Computed values

Crystal & Symmetry & System & Method & Remark & Result \\
\hline
NiAg₂Cu₄ & Cm, no. 8 & - & MS-PBEl & - & density of states within about 0.4 eV of the Fermi energy 0.458 states/eV per atom \\
ordered Hf₀.₈Zr₀.₂S₁.₈Te₀.₂ & P3m1, no. 156 & neutral hafnium-site vacancy (V_Hf) (site 1 of 4), 45 atoms per supercell & r²SCAN+D3(BJ) & - & density of states within about 0.4 eV of the Fermi energy 0.054 states/eV per atom \\
USiS & P4/nmm, no. 129 & neutral sulfur-site vacancy (V_S), 24 atoms per supercell & r2SCAN & - & density of states within about 0.4 eV of the Fermi energy 0.895 states/eV per atom; spin polarisation in the vicinity of the Fermi level 56.76 %; total magnetization of the cell 17.2 μB; highest spin moment of any atom 2.170 μB \\
Ge₄Si₁₁C & Pm, no. 6 & substitutional phosphorus impurity at the silicon site (P_Si) (site 9 of 11), sublattice concentration 1/22 & HSE06 & - & density of states within about 0.4 eV of the Fermi energy 0.098 states/eV per atom \\
Y₅InGa₂ & Fmmm, no. 69 & - & r²SCAN+SOC & - & density of states within about 0.4 eV of the Fermi energy 0.833 states/eV per atom \\
V11Ru & C2/m & Ta substituting for V (site 3 of 5), 1 in 22 & PBEsol & - & density of states within about 0.4 eV of the Fermi energy 1.301 states/eV per atom \\
Ni₅CuGe₂ & Pbam, no. 55 & substitutional bismuth impurity at the germanium site (Bi_Ge), sublattice concentration 1/8 & HSE06 & - & density of states within about 0.4 eV of the Fermi energy 0.347 states/eV per atom \\
VTe₅ & Cmcm, no. 63 & - & HSE06+D3(BJ) & - & density of states within about 0.4 eV of the Fermi energy 0.183 states/eV per atom; highest spin moment of any atom 1.826 μB \\
Ca₂PdAu₃In₂ & P3m1, no. 156 & neutral gold-site vacancy (V_Au) (next to 1 Au, 4 Ca, 3 In and 3 Pd), 32 atoms per supercell & rMS-RPBEl & - & density of states within about 0.4 eV of the Fermi energy 0.439 states/eV per atom \\
HfNb₂VN₄ & P3m1, no. 156 & neutral nitrogen-site vacancy (v_N) (next to 3 Hf and 3 Nb), 32 atoms per supercell & SCAN & - & density of states within about 0.4 eV of the Fermi energy 0.371 states/eV per atom \\
V₃Mo₅N₈ & P-3m1, no. 164 & neutral vanadium antisite on the molybdenum site (site 2 of 3), 32 atoms per supercell & PBEsol & - & density of states within about 0.4 eV of the Fermi energy 0.478 states/eV per atom \\
Au₇CuIn₂Sb₂ & Fmmm, no. 69 & substitutional zinc impurity at the gold site (Zn_Au) (6-fold site), sublattice concentration 1/14 & HSE06 & doubtful & density of states within about 0.4 eV of the Fermi energy 0.330 states/eV per atom \\
IrRuPtNiSi₄ & Ima2, no. 46 & - & N12 & - & density of states within about 0.4 eV of the Fermi energy 0.353 states/eV per atom; excess enthalpy over a mechanical mixture of Amm2 Ir₂PtNiSi₄ and Amm2 Ru₂PtNiSi₄ -7.922 meV atom⁻¹ \\
Nb₁₃W₃ & Amm2, no. 38 & - & HSE06 & - & density of states within about 0.4 eV of the Fermi energy 0.997 states/eV per atom \\
Ta₁₂Ag₂Ir₁₃ & C2, no. 5 & pair in the far arrangement & HISS & - & density of states within about 0.4 eV of the Fermi energy 0.339 states/eV per atom \\
YPt₂Ni₃ & P6/mmm, no. 191 & - & PBEsol & - & density of states within about 0.4 eV of the Fermi energy 1.051 states/eV per atom \\